Calculated properties

[r2SCAN meta-GGA] alpha-NbO2 (space group I41/a): density ρ = 5.88 g/cc, E_hull (compound itself excluded from the hull) = -20 meV/atom, cohesion energy = 6.83 eV atom⁻¹; vs experiment: density = 5.9 g/cm³ (tetragonal, theoretical density), cohesive energy = 6.9272 eV per atom (tetragonal, 0 K)
[r2SCAN meta-GGA] Tc₆RuRh (space group Amm2, No. 38): density ρ = 11.73 g/cc, cohesion energy = 6.25 eV atom⁻¹, N(EF) = 0.914 per eV per atom
[r2SCAN meta-GGA] Ag₄Tl₃ (space group R3̄m, No. 166): density ρ = 10.90 g/cc, E_hull (compound itself excluded from the hull) = 104 meV/atom, cohesion energy = 2.43 eV atom⁻¹, N(EF) = 0.28 per eV per atom
[r2SCAN meta-GGA] Li3Ge4Cl11 (space group P-1): density ρ = 2.59 g/cc, E_hull (compound itself excluded from the hull) = 54 meV/atom, cohesion energy = 3.16 eV atom⁻¹
[r2SCAN+D4] NbWNO₇ (space group Imm2, No. 44): density ρ = 5.50 g/cc, E_hull (compound itself excluded from the hull) = 153 meV/atom
[r2SCAN+rVV10] CsCu2S2 (space group P4/mbm): density ρ = 4.03 g/cc, cohesion energy = 3.67 eV atom⁻¹, N(EF) = 0.344 per eV per atom
[r2SCAN+rVV10] KLiHgS₂ (space group P3m1, No. 156): density ρ = 4.48 g/cc, cohesion energy = 2.90 eV atom⁻¹
[r2SCAN meta-GGA] tungsten monocarbide (space group P6₃/mmc, No. 194): density ρ = 15.77 g/cc, cohesion energy = 7.88 eV atom⁻¹, N(EF) = 0.256 per eV per atom; vs experiment: WC (P-6m2): density = 15.63 g/cm³ (given as specific gravity), cohesive energy = 376 kcal/mol, or 8.15 eV per atom